formula, system, method, cell volume per atom [Å³/atom]
cubic SrHfO3, uniaxial strain ∥ [110]: +1.6%, optB88-vdW, 14